Computed values

HfNbMo [Imma]
functional: r2SCAN meta-GGA
nearest-neighbour Mo–Mo distance: 2.67 Å
dNN(Nb–Mo): 2.71 Å
dNN(Hf–Mo): 3.15 Å

VIrGe [F-43m]
functional: r2SCAN meta-GGA
dNN(Ir–Ge): 2.51 Å
dNN(V–Ir): 2.51 Å

SrCaCoF6 [P-31c]
functional: r2SCAN+U
dNN(Co–F): 2.05 Å
dNN(Ca–F): 2.25 Å
dNN(Sr–F): 2.44 Å

BaNb4O5F [P4/mmm]
functional: r2SCAN meta-GGA
dNN(Nb–O): 2.11 Å
dNN(Nb–F): 2.21 Å
dNN(Ba–O): 2.90 Å

TlNiMnSe3 [P21/m]
functional: r2SCAN meta-GGA
dNN(Ni–Se): 2.35 Å
dNN(Mn–Se): 2.53 Å
dNN(Tl–Se): 3.21 Å

SrMgAgSi2 [I-4m2]
functional: r2SCAN meta-GGA
nearest-neighbour Si–Si distance: 2.36 Å
dNN(Ag–Si): 2.69 Å
dNN(Mg–Si): 2.69 Å
dNN(Sr–Si): 3.31 Å

Sc4Zr9Zn11 [Cmmm]
functional: r2SCAN meta-GGA
dNN(Zr–Zn): 2.85 Å
dNN(Sc–Zn): 2.89 Å
dNN(Sc–Zr): 2.92 Å

Ti3SBr6Cl [P3m1]
functional: r2SCAN+U+rVV10
dNN(Ti–S): 2.41 Å
dNN(Ti–Br): 2.59 Å
dNN(Ti–Cl): 2.59 Å